Calculated properties

- IrH(CO)4 adsorbed on Ir(111) already carrying 5.8 CO adsorbates per square nanometre, periodic surface cell of 1.03 square nanometres: rev-vdW-DF2 (remark: the layer rearranges into a higher form than its reference, and a lower one may exist; an adsorbed state may be short-lived; it may split as it lands) shortest bond from adsorbate Ir to surface Ir 2.77 Å, shortest bond from adsorbate C to surface Ir 1.96 Å, shortest bond from adsorbate H to surface Ir 1.72 Å, longest Ir-C bond length within the adsorbate 2.18 Å, longest C-O bond length within the adsorbate 1.18 Å, Ir-H bond length within the adsorbate 1.81 Å